Compound & Functional & Magnetic moment per atom [μB per atom] \\
\hline
PuBr3-type neodymium(III) bromide & rVV10+SOC & 0.74 \\